At the BLYP level, FeCoPd2P2 (space group P-4m2) shows an electronic density of states near the Fermi level (within about 0.4 eV) of 0.588 states/eV per atom.
At the r2SCAN level, a neutral Si-on-Ni antisite (site 3 of 4) in tetragonal tantalum nickel silicide TaNi9Si2 (space group P4/mmm) (48-atom cell) shows an electronic density of states near the Fermi level (within about 0.4 eV) of 0.537 states/eV per atom.
According to r2SCAN+SOC, cubic La-Pd compound LaPd7 (space group Fm-3m) has an electronic density of states near the Fermi level (within about 0.4 eV) of 1.006 states/eV per atom.
According to r2SCAN, a neutral Al-on-Y antisite (17-fold site) in Y3Ru2Al9 (space group Immm) (28-atom cell) (remark: doubtful: the average over energy may be far from the value at the Fermi level itself, and can even change the other way) has an electronic density of states near the Fermi level (within about 0.4 eV) of 0.371 states/eV per atom.